Ir on Ga's site in ZnInGaO4 in R3m (in the growth that favours it most, with chemical potentials relative to the elements of 0 eV for Ir and -3.27 eV for Ga) was studied in r2SCAN with HSE06 band edges (remark: an unsure finite-size correction; not checked against measurements), where its formation energy with Fermi level at valence band top (charge +3) equals -0.68 eV.
Within r2SCAN+rVV10, the reaction F* + RuO4 → RuO4F* (bound by one of its O in the place of that F) on SiO$_2$ (amorphous, 4.1 surface F per nm²) (in-plane cell area 1.45 nm²) (remark: one patch of a glass that a learned potential made; the saddle may be that of another motion; the slab has a lower form) is found to have a Ru-F distance at the transition state (a bond that the reaction forms) of 1.94 Å, a O-Si distance at the transition state (a bond that the reaction forms) of 1.63 Å, a F-Si distance at the transition state (a bond that the reaction breaks) of 2.57 Å and a lower bound on the transition state's imaginary frequency of 27 cm-1.
a 3-atom W cluster on chlorinated monoclinic HfO2(-111), with 2.3 terminal Cl and 6.9 bridging Cl per nm² (lowest form found, including any reaction with the surface) was studied in r2SCAN+rVV10 (remark: this method missed its lab check; may include a change of the surface itself; it reacts with the surface, and a lower structure may well be missing), where its binding energy per atom against isolated adatoms (positive if bound) equals 1.38 eV.
the H-transfer step from adsorbed CCHCHCHCH(C)O to the Ru(10$\bar{1}$5) surface, CCHCHCHCH(C)O* → CCHCCHCH(C)O* + H* was studied in RPBE//rev-vdW-DF2 (remark: not checked against measurements), where its reaction energy (each species adsorbed separately) equals 0.57 eV.